The recoil ejection of Si2HF3 from the surface of hydrogen-terminated silicon (111) surface (one H per topmost atom) after uptake of 2.6 HF per square nanometer (T = 0 K, supercell area 1.15 nm², outward normal recoil of the whole Si2HF3 species, with its Si atom 2.96 Å deeper than the topmost atom and 2 Si–Si bonds to the surface) was studied in r²SCAN (remark: Bader's method divides the host's own bonds unreliably), where its Bader charge of the kicked Si (before the kick) equals 0.86 e and its mean Bader charge of the Si bonded to it (before the kick) equals -0.04 e.